formula  symmetry  case  method  remark  result
AuCu3-type UAl₃  -  Sn_Al defect, 1-in-24 replacement  HSE06  not the ground state; doubtful  net spin magnetic moment per cell 23.71 μ_B
ZnSn4  Ccce  (010) surface, 11.8 Å film  r²SCAN  doubtful  density of electronic states g(E) within roughly 0.2 eV on either side of the Fermi level 0.390 states/eV per atom
Li₃MnO₄  Pmn2₁  -  RS-DDH  -  calculated largest gap near EF 4.628 eV; calculated HOMO-LUMO gap 4.628 eV; maximum spin magnetic moment on a single atom 1.673 μ_B
Sn4GeTe5  I4  (100) surface, 14.7 Å film  r²SCAN  -  surface energy γ 0.23 J/m²
Cs₃K₂AuAs₂  -  (11-20)-oriented film, approximately 9 Å thick, indexed in the unit cell of the ordered structure  r²SCAN  -  ionization energy 2.23 eV
Sc₂PdAg(110)  Fm-3m  4.7 Å thick film  rev-vdW-DF2  -  vacuum work function 3.67 eV
In₃Se₄  R-3m  Sr_In defect (3-fold site), 1-in-12 replacement  HSE06+D3(BJ)  doubtful  density of electronic states g(E) within roughly 0.4 eV on either side of the Fermi level 0.153 states/eV per atom
Ca6Al2O  C2/m  S substituting for O, 1 in 4  r²SCAN+D3(BJ)  -  substitutional energy 2.55 eV
Sc6Ru3Ir2  Immm  -  WC  doubtful: it includes the strain energy of another functional's geometry  energy relative to the composition-weighted average of Sc₆Ir₅ and Sc₆Ru₅ in their Immm forms 2.404 meV atom⁻¹
Mg2Zn4GeO8  I4/mmm  -  PBEsol  -  calculated Eg 1.59 eV
Ca₂Pd₆Ga  C2/m  Cu_Pd defect (11-fold site), 1-in-24 replacement  PBEsol  -  substitutional energy 0.42 eV
Sr₂MgPd₄Sb₃  P-4m2  -  PBEsol  -  formation energy from the elements -0.81 eV atom⁻¹
AgGaAl5  P4/mmm  -  PBEsol+D3(BJ)  -  density of electronic states g(E) within roughly 0.4 eV on either side of the Fermi level 0.381 states/eV per atom
V₂Pt₉Au  P4/mmm  neutral Vac_Pt defect (site 3 of 4), supercell of 24 atoms  PBEsol  -  density of electronic states g(E) within roughly 0.4 eV on either side of the Fermi level 0.993 states/eV per atom; spin polarisation in the vicinity of the Fermi level 13.50 %; maximum spin magnetic moment on a single atom 0.607 μ_B
stannite-type Cu₂ZnGeSe₄  -  In_Cu defect, 1-in-10 replacement  r²SCAN  -  substitutional energy 0.86 eV
TaPt₆Ga  P4/mmm  -  HSE06  -  density of electronic states g(E) within roughly 0.4 eV on either side of the Fermi level 0.179 states/eV per atom
Pt₃Ag₄  R3  neutral Pt_Ag defect (site 1 of 2), supercell of 28 atoms  r²SCAN  -  average outward movement of the atoms coordinating the defect site -0.012 Å; greatest distance moved by any host atom 0.041 Å
Ta₂Si(100)  Pnma  13.4 Å thick film  LDA  -  vacuum work function 4.02 eV
Cs₃IrH₆  Fm-3m  -  SevenNet-l3i5+D3(BJ) (machine-learned potential)  -  GH 7.11 GPa; aggregate Young's modulus Y (VRH) 19.83 GPa; c11 36.32 GPa; c12 28.96 GPa; c44 11.02 GPa; Poisson's ratio νH in the Hill approximation 0.395
CuIn₂PSe₂  I-4m2  -  PBEsol  -  atomic volume 24.5 Å³ per atom
ZrNbCu₂Si₄  P4mm  -  r²SCAN  -  density of electronic states g(E) within roughly 0.4 eV on either side of the Fermi level 0.203 states/eV per atom
V4Mo4Cr  I4/mmm  (110) surface, 19.2 Å film  HSE06  doubtful: it includes the strain energy of another functional's geometry  surface energy γ 2.88 J/m²
TiHf2NbO8  Cmmm  -  PBEsol  -  aggregate compressional wave velocity VP 6.885 km s⁻¹; polycrystalline transverse sound velocity 3.633 km s⁻¹; elastic Debye temperature θD 531.2 K
NaCNS(010)  Pnma  10.0 Å thick film  HSE12s  -  electron affinity (EA) 1.42 eV
CaWO₄  C2/c  Zr_Ca defect, 1-in-4 replacement  HSE06  doubtful: it includes the strain energy of another functional's geometry  substitutional energy 2.00 eV
Mg₆S₅Se  C2/m  -  r²SCAN+D3(BJ)  -  calculated minimum vertical band gap 3.301 eV
Fr₂Te₃(110)  Cmc2₁  13.9 Å thick film  HSE06  -  surface energy γ 0.10 J/m²
Ta₂NbCN₂  P3m1  -  vdW-DF3-opt1  doubtful: it includes the strain energy of another functional's geometry  formation energy from the elements -1.07 eV atom⁻¹
RhNiCu₂Al₄  Amm2  -  OFR2  -  density of electronic states g(E) within roughly 0.4 eV on either side of the Fermi level 0.319 states/eV per atom
Ru2Al3  I4/mmm  As substituting for Al (next to 6 Al and 8 Ru), 3.7% As  r²SCAN+SOC  -  density of electronic states g(E) within roughly 0.4 eV on either side of the Fermi level 0.255 states/eV per atom
Y₄AgSeS₂  P2/m  Cl_S defect (site 2 of 2), 1-in-8 replacement  r²SCAN  -  substitutional energy 1.72 eV
TiCoRhAl  I-4m2  -  MACE-MPA-0 (machine-learned potential)  -  B0 193 GPa